{"formula": "Ga₂AlP₂Sb", "sg": "Cm, no. 8", "case": "-2% (100) biaxial strain", "xc": "PET-OMAD-S (machine-learned potential)", "volume per atom [Å^3/atom]": 22.0}
{"formula": "Hf₅Sc", "sg": "P6̄2m, no. 189", "xc": "LAK", "E_f [eV/atom]": -0.01}
{"formula": "MoPt", "sg": "P4/mmm", "xc": "r²SCAN", "elastic stiffness coefficient c13 [GPa]": 202.1, "elastic stiffness coefficient c33 [GPa]": 479.4, "elastic stiffness coefficient c44 [GPa]": 191.2, "polycrystalline Poisson's ratio ν (Hill average)": 0.281, "longitudinal wave velocity of the polycrystalline aggregate [km/s]": 5.595, "S-wave velocity of the polycrystalline material [km/s]": 3.089}
{"formula": "Hg2SnGeAsP3", "sg": "P1", "xc": "GGA-PBEsol", "S-wave velocity of the polycrystalline material [km/s]": 2.202, "Debye temperature (elastic) [K]": 252.9}
{"formula": "ordered Ga₀.₇₅Al₀.₂₅P", "sg": "P4̄m2, no. 115", "xc": "optB88-vdW", "volume per atom [Å^3/atom]": 20.8}
{"formula": "AlPt", "sg": "Pmmn, no. 59", "xc": "r²SCAN", "remark": "without LO-TO splitting", "top zone-centre optical mode [cm⁻¹]": 337}
{"formula": "Mo₂WSe₂Te₄", "sg": "P6̄m2, no. 187", "case": "-1.5% (0001) biaxial strain", "xc": "r2SCAN+rVV10", "calculated electronic band gap [eV]": 0.80}
{"formula": "CrVMoTaC₂", "sg": "P4mm, no. 99", "case": "under uniaxial strain of +2% in the [110] direction, other dimensions fixed", "xc": "MS2", "density of states N(E) averaged over approximately EF ± 0.2 eV [states/eV per atom]": 0.516}